Crystal  Symmetry  Theory  Remark  Result  observed
Fe8Co3Rh5  Pm-3m  r²SCAN  -  largest atomic magnetic moment 3.32 Bohr magnetons; magnetization 2.09 T; unsigned degree of spin polarisation at E<sub>F</sub> 64 %; energy of the lowest non-ferromagnetic order relative to the ferromagnetic state 124 meV per magnetic atom  -
GdHfTeI<sub>5</sub>  P1, triclinic  r²SCAN  -  largest atomic magnetic moment 7.01 Bohr magnetons; magnetization 0.24 T; energy of the lowest non-ferromagnetic order relative to the ferromagnetic state 0.0 meV per magnetic atom  -
CrOF  P2<sub>1</sub>/c, monoclinic  r2SCAN+U  -  largest atomic magnetic moment 2.33 Bohr magnetons; magnetization 0.00 T; energy of the lowest non-ferromagnetic order relative to the ferromagnetic state -20.4 meV per magnetic atom  -
LiMgNi<sub>6</sub>C<sub>2</sub> (lithium magnesium nickel carbide)  Fm-3m, cubic  PBE  -  largest atomic magnetic moment 0.25 Bohr magnetons; magnetization 0.18 T; unsigned degree of spin polarisation at E<sub>F</sub> 41 %; energy of the lowest non-ferromagnetic order relative to the ferromagnetic state 7 meV per magnetic atom  -
Na5EuO4  P-42m  r²SCAN  the magnetic order is undecided  largest atomic magnetic moment 5.97 Bohr magnetons; magnetization 0.45 T; energy of the lowest non-ferromagnetic order relative to the ferromagnetic state 0.0 meV per magnetic atom  -
Co<sub>2</sub>ZrSb (cobalt zirconium antimonide)  Fm-3m, cubic  r²SCAN  -  largest atomic magnetic moment 1.49 Bohr magnetons; magnetization 0.54 T; unsigned degree of spin polarisation at E<sub>F</sub> 15 %; energy of the lowest non-ferromagnetic order relative to the ferromagnetic state 61 meV per magnetic atom  -
K2TcI6  Fm-3m  r²SCAN  -  largest atomic magnetic moment 2.37 Bohr magnetons; magnetization 0.00 T; energy of the lowest non-ferromagnetic order relative to the ferromagnetic state -14 meV per magnetic atom  -
perovskite MnVO<sub>3</sub>  Pnma, orthorhombic  r²SCAN  the magnetic order is undecided  largest atomic magnetic moment 4.01 Bohr magnetons; magnetization 1.43 T; unsigned degree of spin polarisation at E<sub>F</sub> 100 %; energy of the lowest non-ferromagnetic order relative to the ferromagnetic state 1 meV per magnetic atom  -
LiTiO2  I41/amd  r²SCAN  -  largest atomic magnetic moment 0.29 Bohr magnetons; magnetization 0.00 T; unsigned degree of spin polarisation at E<sub>F</sub> 0.0 %; energy of the lowest non-ferromagnetic order relative to the ferromagnetic state -5 meV per magnetic atom  -
FeThO<sub>3</sub>F<sub>2</sub>  C2/c, monoclinic  r²SCAN  -  largest atomic magnetic moment 3.08 Bohr magnetons; magnetization 0.00 T; energy of the lowest non-ferromagnetic order relative to the ferromagnetic state -1 meV per magnetic atom  -
Mn<sub>2</sub>GeTe<sub>3</sub>  Pmn2<sub>1</sub>, orthorhombic  r2SCAN+rVV10  -  largest atomic magnetic moment 4.16 Bohr magnetons; magnetization 0.00 T; energy of the lowest non-ferromagnetic order relative to the ferromagnetic state -380 meV per magnetic atom  -
CsFe<sub>4</sub>Sb<sub>12</sub> (cesium iron antimonide)  Im-3, cubic  r²SCAN  -  largest atomic magnetic moment 1.86 Bohr magnetons; magnetization 0.00 T; unsigned degree of spin polarisation at E<sub>F</sub> 0.0 %; energy of the lowest non-ferromagnetic order relative to the ferromagnetic state -123 meV per magnetic atom  -
Ti-Al compound Ti<sub>5</sub>Al<sub>2</sub>  Cmmm, orthorhombic  r²SCAN  -  largest atomic magnetic moment 0.82 Bohr magnetons; magnetization 0.00 T; unsigned degree of spin polarisation at E<sub>F</sub> 0.0 %; energy of the lowest non-ferromagnetic order relative to the ferromagnetic state -3 meV per magnetic atom  -
Gd3CrS6  C2/m  PBE  -  largest atomic magnetic moment 6.88 Bohr magnetons; magnetization 0.22 T; energy of the lowest non-ferromagnetic order relative to the ferromagnetic state -6 meV per magnetic atom  -
NaY<sub>2</sub>FeO<sub>6</sub> (sodium yttrium iron oxide)  P2<sub>1</sub>/c, monoclinic  PBE  -  largest atomic magnetic moment 2.21 Bohr magnetons; magnetization 0.00 T; energy of the lowest non-ferromagnetic order relative to the ferromagnetic state -5 meV per magnetic atom  -
NaAg<sub>2</sub>FeF<sub>6</sub> (sodium silver iron fluoride)  Fm-3m, cubic  r2SCAN+U  -  largest atomic magnetic moment 4.08 Bohr magnetons; magnetization 0.00 T; energy of the lowest non-ferromagnetic order relative to the ferromagnetic state -1 meV per magnetic atom  -
Ti6HgTlN2  Fm-3m  r²SCAN  -  largest atomic magnetic moment 0.32 Bohr magnetons; magnetization 0.00 T; unsigned degree of spin polarisation at E<sub>F</sub> 0.0 %; energy of the lowest non-ferromagnetic order relative to the ferromagnetic state -4 meV per magnetic atom  -
BaSr<sub>3</sub>Co<sub>4</sub>O<sub>12</sub> (barium strontium cobalt oxide)  P-1, triclinic  r2SCAN+U  -  largest atomic magnetic moment 2.53 Bohr magnetons; magnetization 0.63 T; unsigned degree of spin polarisation at E<sub>F</sub> 25 %; energy of the lowest non-ferromagnetic order relative to the ferromagnetic state 62 meV per magnetic atom  -
FeNiAl2  Pmmm  r²SCAN  -  largest atomic magnetic moment 2.31 Bohr magnetons; magnetization 0.00 T; unsigned degree of spin polarisation at E<sub>F</sub> 0.0 %; energy of the lowest non-ferromagnetic order relative to the ferromagnetic state -17.2 meV per magnetic atom  -
CsCoF<sub>5</sub> (cesium cobalt fluoride)  P4/m, tetragonal  r2SCAN+U  the magnetic order is undecided  largest atomic magnetic moment 0.81 Bohr magnetons; magnetization 0.00 T; energy of the lowest non-ferromagnetic order relative to the ferromagnetic state 0.0 meV per magnetic atom  -
Ni2RuSe6  Pca21  r²SCAN  -  largest atomic magnetic moment 1.22 Bohr magnetons; magnetization 0.00 T; unsigned degree of spin polarisation at E<sub>F</sub> 0.0 %  -
Rb2Fe4O7  P-31m  r2SCAN+U  -  largest atomic magnetic moment 3.99 Bohr magnetons; magnetization 0.00 T; energy of the lowest non-ferromagnetic order relative to the ferromagnetic state -258 meV per magnetic atom  -
CsCrCl3  I4/mcm  r2SCAN+U+rVV10  -  largest atomic magnetic moment 3.47 Bohr magnetons; magnetization 0.36 T; energy of the lowest non-ferromagnetic order relative to the ferromagnetic state 4 meV per magnetic atom  CsCrCl3 (phase not stated): ordered moment = 3.2 μB (for Cr, neutron diffraction)
Hf3V2Pt3C  P63/mcm  r²SCAN  -  largest atomic magnetic moment 1.40 Bohr magnetons; magnetization 0.00 T; unsigned degree of spin polarisation at E<sub>F</sub> 0.0 %; energy of the lowest non-ferromagnetic order relative to the ferromagnetic state -55 meV per magnetic atom  -